r2SCAN ΔSCF on r2SCAN+rVV10 geometries predicts that a surface Pd atom (bonded to 9 Pd, and to N of the adsorbate; 0.1 Å above the adsorbate-free surface's top heavy atom) beside intact adsorbed pyridine on bare Pd(111) (coverage 0.95 per nm²) (remark: its lab check passed, but had no case like this) has a Pd 3d5/2 core-level binding energy (CLBE, Fermi-level reference, aligned to one measured peak) of 335.27 eV, an EB(Pd 3d5/2) − EB(substrate Pd 3d5/2) of 0.18 eV, an initial-state contribution to the Pd 3d5/2 core-level shift relative to the substrate peak of -0.01 eV and a ΔBE_final(Pd 3d5/2) vs. substrate peak of 0.19 eV.